Simulation summary

## CuAu-I ordered In0.5Ga0.5As, interstitial hydrogen atom, ordered alloy, lowest-energy configuration along the migration path
HSE06 results
remark: a rival form or path lies close; not checked against measurements
relaxation volume (charge +1, Fermi level at the valence band top): 15.1 Å³
relaxation volume (charge +1, Fermi level at the conduction band bottom): 31.7 Å³

## gaseous RuH2, name: ruthenium dihydride
binary-encounter-Bethe (BEB) theory on Hartree-Fock orbitals with an ωB97M-V threshold results
remark: not checked against measurements; Hartree-Fock's electronic state may differ from DFT's
total electron-impact ionization cross section at 70 eV: 7.13 Å²
total electron-impact ionization cross section at 100 eV: 6.85 Å²
total electron-impact ionization cross section at 200 eV: 5.44 Å²
total electron-impact ionization cross section at 500 eV: 3.23 Å²
total electron-impact ionization cross section at 1000 eV: 1.97 Å²